Simulation summary

LDA gives WRuCoPd (space group Pmmm) (remark: doubtful: it includes the strain energy of another functional's geometry) a formation enthalpy of 0.0 eV/atom.
r²SCAN gives Mg2CdAu3Zn2 (space group Immm) a formation enthalpy of -0.3 eV/atom.
PBEsol predicts that NiRh5 (space group P-6m2) has a formation enthalpy of 0.1 eV/atom.
r²SCAN gives Sc2CuZn3 (space group R-3m) a formation enthalpy of -0.4 eV/atom.
HSE06 gives Zr4InO2Se (space group P-6m2) (remark: doubtful: it includes the strain energy of another functional's geometry) a formation enthalpy of -1.6 eV/atom.
Measurements on Bi2O3 (P21/c) find a formation enthalpy of -573.9 kJ/mol. BLYP gives Bi2O3 (space group R-3c) (remark: doubtful: it includes the strain energy of another functional's geometry) a formation enthalpy of -1.1 eV/atom.
PBEsol gives Mn3Fe (space group Pm-3m) a formation enthalpy of 0.0 eV/atom.
r²SCAN+rVV10 gives Ag2GeTe2S (space group Cmc21) a formation enthalpy of -0.1 eV/atom.
PET-OMat-S (machine-learned potential) gives Nb4Au3 (space group P6/mmm) a formation enthalpy of 0.1 eV/atom.
LDA gives SrGa2P2 (space group P63/mmc) a formation enthalpy of -0.7 eV/atom.
r²SCAN+D3(BJ) gives Sr2PdO4 (space group Cmmm) a formation enthalpy of -2.0 eV/atom.
PBEsol gives MgPb2SnTe4 (space group C2/m) a formation enthalpy of -0.5 eV/atom.
r²SCAN+SOC predicts that Zn3In3As2PTe3 (space group Cm) has a formation enthalpy of -0.5 eV/atom.
mBEEF predicts that ordered Hf0.5Zr0.5W2 (space group F-43m) has a formation enthalpy of -0.2 eV/atom.
PBEsol predicts that TiTaW2Mo4 (space group P4/mmm) has a formation enthalpy of -0.1 eV/atom.
LDA gives Cs2BaMnBr6 (space group P-3m1) (remark: doubtful: it includes the strain energy of another functional's geometry) a formation enthalpy of -2.0 eV/atom.